We ran r²SCAN on anduoite (RuAs₂) (uniaxial strain ∥ [001]: +2%) and found that its strain-induced change in total energy is 4.473 meV/atom and its tension-positive uniaxial stress is 4.274 GPa. When HfAlB₄ (hafnium aluminum boride) (P6/mmm) (1/1 SL) is calculated with r²SCAN, the calculated density is 7.477 g/cc, the mean nearest-neighbour (NN) spacing is 1.991 Å, the a is 3.042 Å, the unit-cell parameter c is 6.893 Å, the average distance d_avg from Hf to the 12 nearest atoms is 2.536 Å and the average distance d_avg from Al to the 12 nearest atoms is 2.387 Å. We ran DFT-LDA on Pb₃Hg₂Se₅ (lead mercury selenide) (R3m) (remark: doubtful: the gap is so narrow that the bands may be inverted) and found that its harmonic average of the effective mass of holes over crystal directions is 0.485 mₑ. We ran GGA-PBEsol on intermetallic HfPtCuZn (F4̄3m) and found that its heat of formation is -0.55 eV atom⁻¹. We ran GGA-PBEsol on Ru2AgGa4 (I4/mmm) and found that its bulk elastic modulus is 151 GPa. When RaInO₆I (P312) is calculated with GGA-PBEsol (remark: doubtful), the harmonic average of the effective mass of holes over crystal directions is 2.623 mₑ. When NiPdAu₂Sb₈ (nickel palladium gold antimonide) (I4/mmm) is calculated with r²SCAN, the frequency of the lowest Γ-point optical mode (negative values denote imaginary frequencies) is 49.41 cm⁻¹. When AgCNSe (Pnnm) is calculated with PET-OMat-S (machine-learned potential) (remark: without LO-TO splitting), the highest phonon wavenumber at q = 0 (without LO–TO splitting) is 2160 cm⁻¹. When ZrCuSiAs-type LaZnAsO is calculated with r²SCAN+rVV10, the cell volume per atom is 18.7 Å³/atom. When IrAgCu3 (Cm) is calculated with HSE, the cell volume per atom is 13.6 Å³/atom. When intermetallic Ta₁₀MoW (C2/m) is calculated with optB88-vdW, the mean density of states in a window of roughly ±0.4 eV centred on EF is 1.138 states/eV per atom. We ran r²SCAN on intermetallic Mg₂Ni₃In (R3̄m) and found that its bulk resistivity at room temperature is 20.6 uOhm cm. We ran GGA-PBEsol on In₈Bi₃P₅ (indium bismuth phosphide) (I4̄m2) and found that its heat of formation is -0.03 eV atom⁻¹. When K₂TeBr₄I₂ (I4/m) is calculated with SOGGA11, the bulk elastic modulus is 8 GPa. When InCu₂PSe₄ (I4̄2m) is calculated with r²SCAN+D4+SOC (remark: doubtful: the gap is so narrow that the bands may be inverted), the conduction-band effective mass is 0.35 mₑ. We ran GGA-PBEsol on SrLaZn₂Sb₂ (strontium lanthanum zinc antimonide) (P3̄m1) (cell parameters taken from SrLaCu₂Sb₂) and found that its mean density of states in a window of roughly ±0.2 eV centred on EF is 0.566 states/eV per atom, its intraband plasma frequency ωp (isotropic average) is 3.383 eV, its ħω_p,ab is 3.398 eV, its ⟨ρλ⟩ (orientational average) is 19.93 10⁻¹⁶ Ω m² and its in-plane ρ0 × λ (⊥ c) is 21.11 10⁻¹⁶ Ω m². We ran r²SCAN on intermetallic Au₂AgZn (P4/mmm) (P = 8 GPa) (remark: without LO-TO splitting) and found that its highest phonon wavenumber at q = 0 (without LO–TO splitting) is 193 cm⁻¹. We ran SevenNet-l3i5+D3(BJ) (machine-learned potential) on InSbF₆ (C2/m) (+0.75% shear, axes [100] and [010]) and found that its σ_shear is -0.199 GPa. When CdHgTe₂ (cadmium mercury telluride) (Pmn2₁) is calculated with HSE, the heat of formation is -0.40 eV atom⁻¹. When MgHfIrIn (F-43m) is calculated with r²SCAN, the mean density of states in a window of roughly ±0.2 eV centred on EF is 0.398 states/eV per atom and the Fermi-surface average of vF is 4.000 10⁵ m/s. We ran GGA-PBEsol on intermetallic SrPt₃Sn₂ (P6/mmm) and found that its frequency of the lowest Γ-point optical mode (negative values denote imaginary frequencies) is -39.53 cm⁻¹. We ran GGA-PBEsol on CdSiBr₆ (R3̄) and found that its bulk elastic modulus is 27 GPa. When IrRhCuSi (iridium rhodium copper silicide) (F4̄3m) is calculated with GGA-PBEsol, the bulk resistivity at room temperature is 5.7 uOhm cm. We ran r²SCAN on intermetallic Nb₂CuSn (P4/mmm) (remark: doubtful) and found that its Fermi-surface average of vF is 5.161 10⁵ m/s.